Sr₂Au₃Zn (space group Fmmm, orthorhombic) by r2SCAN meta-GGA -> bare Drude plasma energy 5.09 eV, smallest principal Drude plasma energy ħω_p 4.14 eV, lowest volume plasmon energy Ep 8.00 eV, −ε1/ε2 at 633 nm 0.47, opaque-surface solar absorptance α_sol 38 %, luminous transmittance T_lum for a 10 nm thin film 39 %
Y₃Pd₄ (space group R3̄, rhombohedral) by r2SCAN meta-GGA -> bare Drude plasma energy 2.95 eV, smallest principal Drude plasma energy ħω_p 2.86 eV, lowest volume plasmon energy Ep 10.75 eV, −ε1/ε2 at 633 nm 0.36, opaque-surface solar absorptance α_sol 42 %, luminous transmittance T_lum for a 10 nm thin film 38 %